First-principles data

thortveitite-type Y₂Si₂O₇, substitutional Hf impurity at the Y site (Hf_Y), 1 of 6 replaced by DD-RSH-CAM => calculated width of the largest electronic gap close to E_F 6.066 eV, calculated energy of the lowest unoccupied state relative to the highest occupied state 2.413 eV, M_tot per cell 1 μ_B
MgSc₄Ir₂Cu (R-3m), neutral Ir-on-Sc antisite defect (Ir_Sc) (next to 1 Cu, 4 Ir, 3 Mg and 6 Sc), supercell size: 32 atoms by GGA-PBEsol => electronic density of states near the Fermi level (within about 0.4 eV) 0.633 states/eV per atom